Q: What does r2SCAN+rVV10 give for I4/mmm titanium trialuminide (112)/Fd-3m bismuth ruthenate (100)?
A: The work of separation is 3.44 J/m² and the shortest distance across is 1.76 Å.

Q: What does r2SCAN+rVV10 give for P-3m1 palladium ditelluride (0001)/I-42d zinc tin arsenide (110) (remark: this method failed a lab check: work of separation)?
A: The work of separation is 0.57 J/m².

Task: estimate the r2SCAN with HSE06 band edges result for crystalline Ta3WN4 deposited on alumina, with 2 interfacial O atoms per nm² (remark: a learned potential made the glass; doubtful).
Answer: hole barrier 2.89 eV

Q: What does a dielectric-dependent hybrid+SOC give for La0.5Y0.5Al0.25Ga0.75O3/KTa0.75Nb0.25O3 on a (001) LaAl0.75Y0.25O3 substrate (remark: this method failed a lab check: barrier for electrons)?
A: The electron barrier from the first layer into the second is -2.673 eV.

Q: What does r2SCAN+rVV10 give for P42/mnm tin dioxide (101)/C2/m gallium oxide (100)?
A: The work of separation is 1.26 J/m², the shortest distance across is 1.89 Å and the interface dipole is 0.83 eV.

Q: What does r2SCAN+rVV10 with HSE06 band edges give for gold(001) bonded to sodium chloride (001) (rock salt type)?
A: The electron barrier is 3.43 eV.

Task: estimate the r2SCAN with hybrid band edges result for amorphous Sc1O1.09N0.27 on GaAs (remark: a learned potential made the glass; this method failed its lab check).
Answer: electron barrier 1.56 eV and hole barrier 1.468 eV

Q: What does dielectric-dependent PBE0 give for gallium nitride with a P0.9Y0.1O2.4 overlayer (remark: a learned potential made the glass)?
A: The computed insulator gap is 9.040 eV.

Task: estimate the r2SCAN+rVV10 result for Fm-3m NiSi2(111) on Fm-3m Ba2MgWO6(111) (remark: this method failed a lab check: work of separation).
Answer: work of separation 1.10 J/m²

Q: What does r2SCAN+rVV10 give for Cmcm magnesium dititanate (023)/Cmcm tantalum(V) nitride (023)?
A: The work of separation is 2.48 J/m², the shortest distance across is 1.95 Å and the interface dipole is -0.70 eV.

Task: estimate the r2SCAN+rVV10 with HSE06 band edges result for a P-4m2 HgCdTe2(001) [zincblende (100)]/Fd-3m germanium(100) heterostructure.
Answer: valence offset (film less substrate) -0.72 eV and conduction offset (film less substrate) -0.96 eV

Task: estimate the r2SCAN with HSE06 band edges result for a nickel contact to gallium arsenide (110) (remark: this method failed a lab check: a barrier's change between two contacts on one III–V crystal; this method failed a lab check: a barrier's change between two nitrides or other such compounds on Si or Ge).
Answer: electron barrier 0.56 eV and hole barrier 0.66 eV
In experiments on Ni on GaAs, the Schottky barrier for electrons is 0.91 eV ((001) face, laterally homogeneous contact, image-force corrected, I-V) and the Schottky barrier for holes is 0.62 eV (single crystal, (100) face, p-type, I-V).

Q: What does r2SCAN with HSE06 band edges give for a ScPd3 contact to 4H-SiC(0001) (remark: this method failed its lab check)?
A: The electron barrier is 1.54 eV and the hole barrier is 1.59 eV.

Task: estimate the r2SCAN+rVV10 result for bilayer TiVSe4.
Answer: normal stiffness 65.5 GPa/nm, shear stiffness 23.6 GPa/nm and gap between the layers' outermost nuclei 3.044 Å

Q: What does r2SCAN+rVV10 with HSE06 band edges give for a film of P63/mmc rhenium(10-10) on P-1 HZO(110) [baddeleyite (110)] (remark: this method failed a lab check: a barrier's change between two metals on one substrate)?
A: The electron barrier is 1.83 eV and the hole barrier is 3.54 eV.

Task: estimate the HSE06+SOC result for InAs0.0625P0.9375/In0.875Al0.125As0.5625P0.4375 on a (001) InP substrate.
Answer: electron barrier from the first layer into the second -0.060 eV, hole barrier from the first layer into the second -0.214 eV, computed first layer's gap 1.309 eV and computed second layer's gap 1.036 eV